DFT results

amorphous phase of InGaZnO4 (270 K/ps quench), O atom (neighbours Ga at 1.84 Å (which has 4 O), Zn at 1.98 Å (4 O), Zn at 2.15 Å (4 O), In at 2.20 Å (5 O)), pristine, quenched model 2 by r2SCAN meta-GGA (remark: not checked against measurements; a learned potential made the glass) -> O 1s binding energy shift in the initial-state approximation, relative to the O mean in the pristine film 0.36 eV